First-principles data

* CH3C(CH)(CH3)NH2 adsorbed on the Ru (0001) facet: rev-vdW-DF2 q_Bader(ads) -0.31 e, adsorbate-induced work function change, one adsorbate per 1.02 nm² -1.14 eV, harmonic ν_max of the adsorbate 3403 cm⁻¹
* amorphous TiO2 with 4.1 OH per nm², reaction [C2H5O]* + Ru(EtCp)2 → EtCp* + [C2H5O]Ru(EtCp) (Ru(EtCp)2 = bis(ethylcyclopentadienyl)ruthenium) at a full inhibitor layer of ethanol (bound by EtOH + OH* → C2H5O* + H2O; 4.1 per nm²), less one molecule per cell,, 1.46 nm² cell: r2SCAN+rVV10 (remark: not checked against measurements; from a constrained structure, not a true saddle; one patch of a glass that a learned potential made; the constraint may raise the top; the products lie above the transition state) transition-state energy relative to the separated reactants 1.84 eV
* Al3Sc [Pm-3m], He_{i} diffusion, He surrounded by 1 Sc and 2 Al at the rate-determining saddle point for three-dimensional diffusion: DFT-r2SCAN (remark: rough, from a coarse k-mesh) trace of the relaxation volume tensor 13.0 Å³
* diamond-cubic Ge [Fd-3m], substitutional chromium (Cr_{Ge}), total magnetic moment 3 μB for q = -1 and 4 μB for q = -2: DFT-r2SCAN (remark: one charge would lose its carrier to a band; this level is far from its measurements) mass-weighted displacement ΔQ between charge states -1 and -2 2.83 amu^½ Å, maximum atomic displacement between charge states -1 and -2 0.15 Å
* In-terminated InAs(001) capped with Al2O3, In atom (bonded to 1 H at 1.80 Å, 2 O at 2.23 to 2.39 Å and 2 As at 2.59 to 2.63 Å; 1.0 Å into the InAs from the interface) in a stack: r2SCAN ΔSCF on HSE06 geometries (remark: atoms' shifts narrowly missed their lab check; one small model of the interface) In 3d core-electron binding energy shift (ΔCEBE), with the InAs interior average set to zero -0.16 eV
* oxidative addition reaction [Rh(acac)] + CH4 → [RhH(acac)(CH3)] in the gas phase, acac: acetylacetonate: PW6B95-D3(BJ)//ωB97X-D3(BJ) (remark: the same calculation in ωB97M-V missed its lab check on activation energies; a ground state's spin is unsure) 298 K activation enthalpy for the singlet channel measured from the separated-reactant asymptote -16.4 kJ/mol
* amorphous In-Zn oxide (In:Zn = 1:5), Zn atom (bonded to 4 O; 3.91 Å from the defect) at an O vacancy (charge +2; the missing O was bonded to 4 Zn; nearest metals Zn at 2.1 Å, Zn at 2.5 Å, Zn at 2.6 Å, Zn at 2.7 Å and Zn at 3.7 Å): DFT-r2SCAN (remark: not checked against measurements; a learned potential made the glass; includes a lasting rearrangement of the glass; without the cell's charged background, about 0.2 eV higher per unit of positive charge; with the core hole its sign may differ) initial-state Zn 1s core-level binding energy shift relative to the Zn average in the defect-free film -0.17 eV, initial-state contribution to the Zn 1s binding energy shift, referenced to the same atom with no defect present 0.43 eV
* one adsorbed iridium atom on a dimerized Si(100)-(2×1) surface whose dimer atoms each carry a single chlorine atom: r2SCAN+rVV10 (remark: the saddle lies beneath the surface) minimum adatom–Si distance at the TS of the lowest-barrier hop 2.29 Å, Δz from the clean surface's topmost atom, at the saddle point of the hop with the lowest activation energy -2.58 Å, Bader charge at the saddle point of the lowest-barrier hop -1.80 e, adatom local spin magnetic moment, magnitude, by Hirshfeld analysis at the saddle of the minimum-barrier hop 0.48 μB